Formula & Symmetry & System & Theory & Calculated electronic band gap [eV] \\
\hline
cadmium chromite (CdCr$_2$O$_4$) & Fd$\bar{3}$m, #227 & lattice parameters set to CoCr$_2$O$_4$ values & LDA & 0.49 \\
GeSiO4 & P21 & +1.6% biaxial strain in the (001) plane & HSE06@PBE & 6.07 \\